compound  space group  case  method  remark  result
L12 InPt<sub>3</sub>  No. 221  As atom occupying an In lattice site, on 1 of 8 sublattice sites  r2SCAN  -  D(E) averaged from about 0.4 eV below to about 0.4 eV above E<sub>F</sub> 0.614 states/eV per atom
Pd<sub>2</sub>Si  No. 157  -  rev-vdW-DF2  -  D(E) averaged from about 0.4 eV below to about 0.4 eV above E<sub>F</sub> 0.214 states/eV per atom
Sn<sub>6</sub>Ni<sub>4</sub>Ca  No. 121  (001) slab, d<sub>slab</sub> = 4.7 Å  GAM  -  work function Φ 4.06 eV
Pt<sub>3</sub>Hf<sub>2</sub>S<sub>7</sub>Se<sub>3</sub>  -  neutral Se vacancy (site 1 of 3) in a sheet, 30 atoms/cell  HSE06  -  computed E<sub>LUMO</sub> − E<sub>HOMO</sub> 1.203 eV
TaTi<sub>2</sub>ZrGe<sub>2</sub>  No. 99  neutral Ti vacancy, 24 atoms/cell  BEEF-vdW  -  D(E) averaged from about 0.4 eV below to about 0.4 eV above E<sub>F</sub> 0.779 states/eV per atom
Ga<sub>6</sub>N<sub>3</sub>P<sub>2</sub>As  No. 6  B atom occupying a Ga lattice site (site 4 of 6), on 1 of 12 sublattice sites  LDA  doubtful: it includes the strain energy of another functional's geometry  substitution energy 0.47 eV
zinc-blende AlSb  -  Li atom occupying an Al lattice site, on 1 of 27 sublattice sites  PBEsol  doubtful: the moment doesn't fit the electron count, so bands are partly filled on this k-mesh  total magnetic moment per cell 0.750 Bohr magnetons; maximum site-projected spin moment 0.050 Bohr magnetons
PdNaKSe<sub>2</sub>  No. 36  (110) slab, d<sub>slab</sub> = 10.7 Å  HSE06  -  computed lowest direct bandgap 0.304 eV
Ga<sub>7</sub>As<sub>5</sub>Sb<sub>2</sub>  No. 8  neutral As-on-Ga antisite defect (site 2 of 7), 42-atom supercell, elemental reference states  r2SCAN+rVV10  doubtful: it includes the strain energy of another functional's geometry  formation enthalpy 2.22 eV
Sc<sub>3</sub>AsTe<sub>2</sub>  No. 15  -  PBEsol  -  θ<sub>D</sub> from the mean sound velocity 318.9 K
HfZr2VTe8  P2/m  -  HSE06+D3(BJ)  -  maximum site-projected spin moment 2.022 Bohr magnetons
ZnMnCr<sub>2</sub>F<sub>8</sub>  No. 12  (100) slab, d<sub>slab</sub> = 3.4 Å  r2SCAN  not the ground state  surface energy 0.68 J/m^2
Zr<sub>7</sub>Hf<sub>2</sub>  No. 189  (10-10) slab, d<sub>slab</sub> = 22.4 Å  HSE12s  -  work function Φ 4.27 eV
Co<sub>2</sub>NiGe<sub>2</sub>  No. 187  (11-20) slab, d<sub>slab</sub> = 5.8 Å  r2SCAN  not the ground state  D(E) averaged from about 0.2 eV below to about 0.2 eV above E<sub>F</sub> 0.701 states/eV per atom; spin polarization near the Fermi level -30.49 %; maximum site-projected spin moment 1.515 Bohr magnetons
Zr<sub>3</sub>GeN  No. 63  Hf atom occupying a Zr lattice site (14-fold site), on 1 of 18 sublattice sites  AM05  doubtful: it includes the strain energy of another functional's geometry  substitution energy 0.09 eV
AlInS<sub>3</sub>  No. 12  neutral Al-on-In antisite defect, 30 atoms/cell  M05  -  computed largest eigenvalue gap in the neighborhood of the Fermi level 3.249 eV; computed E<sub>LUMO</sub> − E<sub>HOMO</sub> 3.249 eV
BaInP  P4/nmm  (110) surface, 9.6 Å film  HSE06  -  computed bandgap energy 0.00 eV
HfS<sub>2</sub>  -  Se atom occupying a S lattice site in a sheet, on 1 of 24 sublattice sites  PBEsol  -  electron affinity (EA) 5.22 eV
RhNb<sub>2</sub>  No. 140  (100) slab, d<sub>slab</sub> = 9.3 Å  PBEsol  -  work function Φ 4.02 eV
TaLaBa<sub>2</sub>O<sub>6</sub>  No. 148  Pt atom occupying a Ta lattice site, on 1 of 4 sublattice sites  WC  -  total magnetic moment per cell 1 Bohr magnetons; maximum site-projected spin moment 0.401 Bohr magnetons
ZnAg<sub>7</sub>Au<sub>3</sub>  No. 143  Cu atom occupying an Au lattice site, on 1 of 9 sublattice sites  LDA  doubtful  D(E) averaged from about 0.4 eV below to about 0.4 eV above E<sub>F</sub> 0.247 states/eV per atom
CrRuIr6  P4/mmm  Co substituting for Ir (site 1 of 2), 1 in 24  r2SCAN  -  cell parameter a 5.393 Å; length of lattice vector c 3.814 Å; doped-site bond distance d<sub>avg</sub>, averaged over the 12 nearest neighbours 2.682 Å; relative variation of the volume per atom -0.552 %
NbScGe  No. 139  neutral Sc vacancy, 30 atoms/cell  r2SCAN  -  mean outward relaxation of the nearest neighbours around the defect 0.000 Å; greatest distance moved by any host atom 0.064 Å
orthorhombic CaHfO3  Pnma  neutral Hf vacancy, 40-atom cell  r2SCAN  -  total magnetic moment per cell 4 Bohr magnetons; maximum site-projected spin moment 0.715 Bohr magnetons